Q: What does HISS+SOC give for NbWTiC3 (P3m1)?
A: The calculated band gap is 0.00 eV.

In the lab, ZnSe (P63mc) shows a band gap of 2.8 eV (wurtzite, 0 K, direct).
Q: What does HSEsol give for wurtzite zinc selenide (P6₃mc)?
A: The calculated band gap is 2.32 eV.

Task: estimate the HSE06 hybrid DFT result for BaSr3Bi2O (Immm).
Answer: calculated band gap 1.32 eV

Measurements on unstrained TiO2 (anatase, I41/amd) find a band gap of 3.3 eV.
Q: What does r2SCAN meta-GGA give for anatase titanium dioxide (+1.6% strain along the [001] axis, no transverse cell relaxation)?
A: The calculated band gap is 2.57 eV.